At the r²SCAN molecular dynamics level, one impact of a neutral 25 eV Ar atom on α-quartz SiO2(0001) with 9.7 geminal silanols per nm² plus 2.8 HCl per nm² (incident along the normal, on a line that passes 1.88 Å from Cl 2.1 Å above the top and 0.48 Å from H 0.6 Å above the top, slab at 0 K) (remark: one trajectory, not a mean) shows an Ar projectile depth at deepest penetration (from the topmost host atom, positive downward) of -0.06 angstrom, a nearest approach of the impinging particle to any chlorine atom of 2.13 angstrom, a nearest approach of the impinging particle to any hydrogen atom of 1.82 angstrom, a nearest approach of the impinging particle to any oxygen atom of 1.74 angstrom and a nearest approach of the impinging particle to any silicon atom of 2.88 angstrom.

According to r²SCAN molecular dynamics, one impact of a neutral 25 eV Ar atom on hydroxylated m-HfO2(-111) (terminal OH 2.3 nm⁻², bridging OH 2.3 nm⁻²) with 4.6 nm⁻² of OH then replaced by Cl (incident along the normal, on a line that passes 0.71 Å from Cl 1.5 Å above the top and 0.86 Å from Hf 0.8 Å below the top, slab at 0 K) (remark: one trajectory, not a mean) has an Ar projectile depth at deepest penetration (from the topmost host atom, positive downward) of -1.47 angstrom, a nearest approach of the impinging particle to any chlorine atom of 1.71 angstrom, a nearest approach of the impinging particle to any hafnium atom of 2.54 angstrom, a nearest approach of the impinging particle to any oxygen atom of 2.19 angstrom, a maximum O recoil energy in the slab of 1.18 eV and a maximum Hf recoil energy in the slab of 4.33 eV.

According to r²SCAN molecular dynamics, one impact of a neutral 35 eV Ar atom on GaN(0001) surface with Cl at three-quarter coverage with respect to the top Ga layer (incident along the normal, aimed at a point 0.1 Å from the highest atom, which is Cl, on a line that passes 0.13 Å from Cl 2.1 Å above the top and 0.40 Å from Ga at the top, slab at 0 K) (remark: one trajectory, not a mean) has an Ar projectile depth at deepest penetration (from the topmost host atom, positive downward) of -3.11 angstrom, a nearest approach of the impinging particle to any chlorine atom of 1.48 angstrom, a nearest approach of the impinging particle to any gallium atom of 3.25 angstrom, a maximum N recoil energy in the slab of 2.06 eV, a maximum Ga recoil energy in the slab of 20.64 eV and a maximum Cl recoil energy in the slab of 16.14 eV.